{"compound": "CdInPS", "space_group": "R3m", "method": "r²SCAN+rVV10", "distance to the next valence band [eV]": 0.00}
{"compound": "BF4ISn", "space_group": "C2/m", "method": "r²SCAN+rVV10", "distance to the next valence band [eV]": 0.29}
{"compound": "C8H18N2O4", "space_group": "C2/m", "method": "r²SCAN+rVV10", "distance to the next valence band [eV]": 0.07}
{"compound": "AgF11Ta2", "space_group": "Ibam", "method": "DFT-r2SCAN", "distance to the next valence band [eV]": 0.00}
{"compound": "C19H12O2S", "space_group": "P-1", "method": "r²SCAN+rVV10", "distance to the next valence band [eV]": 0.70}
{"compound": "RbSiH5", "space_group": "Ima2", "method": "DFT-r2SCAN", "distance to the next valence band [eV]": 0.34}
{"compound": "C15H17NO2", "space_group": "P-1", "method": "r²SCAN+rVV10", "distance to the next valence band [eV]": 0.06}
{"compound": "BrCuHgSe", "space_group": "Pmma", "method": "r²SCAN+rVV10", "distance to the next valence band [eV]": 0.00}
{"compound": "F4ITl", "space_group": "C2/c", "method": "DFT-r2SCAN", "distance to the next valence band [eV]": 0.01}
{"compound": "Sr3Y2UP6", "space_group": "C2/m", "method": "r²SCAN+rVV10", "distance to the next valence band [eV]": 0.01}
{"compound": "C5H4NBr3", "space_group": "C2/m", "method": "r²SCAN+rVV10", "distance to the next valence band [eV]": 0.02}
{"compound": "BrCl2HgRb", "space_group": "Cmcm", "method": "r²SCAN+rVV10", "distance to the next valence band [eV]": 0.00}